First-principles data

With HISS, we obtain for a (100) slab of ordered Mg₀.₄Hg₀.₂Zn₀.₄Te (Imm2, No. 44) (thickness t = 4.4 Å) (remark: doubtful: it includes the strain energy of another functional's geometry) a surface formation energy of 0.2 J/m².